DFT results

| formula | symmetry | method | plasma energy (minimum over polarisation directions) [eV] | E$_p$,mid/E$_p$,max of the three principal plasma energies | solar absorptance of a flat surface [%] | visible light transmission (VLT) at 200 nm film thickness [%] | Q$_{LSP}$ (−ε′/ε″) at 555 nm | reflectivity at 555 nm [%] |
|---|---|---|---|---|---|---|---|---|
| orthorhombic Ba$_3$GaBi$_3$PF$_2$ | Pma2 | r2SCAN | 0.34 | 0.92 | 51 | 3 | 0.00 | 24 |